Simulation summary

With ωB97M-V//r2SCAN+rVV10, we obtain for the reaction Ru(chd)(CO)3 → RuC9H8O3* (in which its C bonds to the surface's O; Ru(chd)(CO)3 = tricarbonyl(1,3-cyclohexadiene)ruthenium) on hydroxylated monoclinic ZrO2(-111), with 4.5 bridging OH per nm² (1.33 nm² cell) (remark: r2SCAN+rVV10 missed its lab check on barriers) an ETS − EIS, with the adsorbed state as initial state (IS) of 1.03 eV and a saddle-point energy relative to the isolated reactants of 0.11 eV.
Calculations on the etch step (*NH)(*O)2SiF + H2O(g) → (*NH)(*O)SiF(OH) + *OH (H2O breaking the Si-O back bond; NH in place of one of the site's O neighbours) on low-cristobalite SiO2(101) carrying 4.9 single silanol (≡Si–OH) sites per nm² (cell area 1.63 nm²) with r2SCAN+rVV10 (remark: this method missed its lab check on barriers; a higher saddle may lie on the way) yield an E(TS) − E(adsorbed reactants) of 1.76 eV, a ΔETS vs. isolated reactants of 1.07 eV and a reverse barrier height of 1.14 eV.
With r2SCAN+rVV10, we obtain for the reaction B2H6 → B2H5* + H* (opening one of the surface's Si-Si bonds) on Si(110), with one H on each top Si atom (1.25 nm² cell) (remark: this method missed its lab check on barriers) an ETS − EIS, with the adsorbed state as initial state (IS) of 2.86 eV and a saddle-point energy relative to the isolated reactants of 2.68 eV.
Calculations on the reaction N-H* + MoO2Br2 → N-MoOBr2(OH)* on a-Si3N4 with 4.3 NH2/nm² and 4.3 NH/nm² (surface cell area 1.16 nm²) with rev-vdW-DF2//r2SCAN+rVV10 (remark: r2SCAN+rVV10 missed its lab check on barriers; a lower path may exist; its edge-sharing tetrahedra may be unusually reactive; one patch of a glass that a learned potential made; the slab has a lower form) yield an ETS − EIS, with the adsorbed state as initial state (IS) of 0.87 eV and a saddle-point energy relative to the isolated reactants of -0.48 eV.
With HSE06-D3(BJ)//r2SCAN+rVV10, we obtain for the etch step *Ga + *AsH2 + HCl(g) → *Ga-Cl + AsH3(g) (HCl turning AsH2 into AsH3; once the site has reacted with 1 HCl) on GaAs(110), with one OH on each top Ga and one H on each top As (1.35 nm² supercell) (remark: not checked against measurements; a barrierless path may exist; a higher saddle may lie on the way; a lower path may exist; a surface atom is also pulled from its site; other bonds change too; the saddle covers only a later part of the step; the surface is metastable, as it has a lower form) a forward activation barrier starting from the adsorbed reactant of 0.78 eV.
With rev-vdW-DF2//r2SCAN+rVV10, we obtain for the reaction O-H* + HfI4 → O-HfI3* + HI on amorphous Ta2O5 surface bearing 4.7 OH groups per nm² (surface cell area 1.27 nm²) (remark: r2SCAN+rVV10 missed its lab check on barriers; includes a surface proton's move; one patch of a glass that a learned potential made; the slab has a lower form) an ETS − EIS, with the adsorbed state as initial state (IS) of 0.85 eV.
With r2SCAN+rVV10, we obtain for the reaction Si2H5* → SiH* + SiH4(g) (elimination from an adsorbed fragment; the group's SiH3 leaves with one of its own H atoms) at the two atoms of one dimer (Ge-Si2H5 and Ge-H) on H-terminated Si(001)-(2×1) except at the reaction site (2.36 nm² supercell) (remark: not checked against measurements) an activation barrier from the start of the path of 1.92 eV, a reverse barrier from an intermediate of 0.11 eV and an effective energy barrier including the desorption step (largest climb from any state to any later state) of 2.04 eV.
With rev-vdW-DF2//r2SCAN+rVV10, we obtain for the ligand transfer O* + NbF5 → O-NbF4* + F*, which hands F to a top Ti atom (originally bonded to 5 O) on bare anatase TiO2(101) (1.55 nm² cell) (remark: not checked against measurements; a higher saddle may lie on the way) a forward activation barrier starting from the adsorbed reactant of 0.45 eV, a ΔETS (relative to the separated reactants) of -1.26 eV and an activation energy of the reverse reaction of 0.18 eV.
With r2SCAN+rVV10, we obtain for the reaction SiHCl3(g) → SiHCl2* + Cl* (dissociative adsorption) at the two atoms of one dimer (bare Si and bare Si) on Si(001)-(2×1) with H on the surrounding sites and one subsurface C atom right under the reaction site (2.36 nm² supercell) (remark: this method missed its lab check on barriers) a surface reaction barrier from the adsorbed reactant, E_act of 0.16 eV, an energy of the transition state above the separated reactants of -0.24 eV, an activation energy of the reverse reaction of 2.37 eV and an energetic span of the reaction path (largest rise from any state to a later one) of 0.16 eV.
With rev-vdW-DF2//r2SCAN+rVV10, we obtain for the reaction N (adatom) + As (top layer) → N (top layer) + As (adatom) (an adatom's exchange into the top layer) on GaAs(110) clean surface (1.35 nm² supercell) (remark: not checked against measurements) a transition-state energy relative to an intermediate of 1.13 eV and an activation energy of the reverse reaction of 1.22 eV.
Calculations on the reaction Si-N + H2O → Si-OH + H-N of one molecule with one Si-N bond in a-SiN:H with 20 at.% H (Si44N62H26 model) (at one 1.79 Å bond picked for a low transition state and for a low product, with the attacked Si bonded to 1 H and 3 N, and the leaving N to 1 H and 2 Si at angles of 109° and 136° to the bond) with r2SCAN+rVV10 (remark: barely checked against measurements; the glass is a bond-switching model; probably about 0.2 eV too low, to judge by coupled cluster on molecules) yield a barrier height from the molecule's lowest-energy configuration adjacent to the bond of 0.65 eV.
With optB88-vdW//r2SCAN+rVV10, we obtain for the reaction O-H* + Ru(cymene)(chd) → O-Ru(cymene)(chd·H)* (Ru(cymene)(chd) = (1,3-cyclohexadiene)(p-cymene)ruthenium) on amorphous Al2O3 surface bearing 7.2 OH groups per nm² (surface cell area 1.11 nm²) (remark: r2SCAN+rVV10 missed its lab check on barriers; a lower path may exist; crowded by its periodic images; includes a surface proton's move; one patch of a glass that a learned potential made; the saddle may be that of another motion; the slab has a lower form) an ETS − EIS, with the adsorbed state as initial state (IS) of 0.92 eV.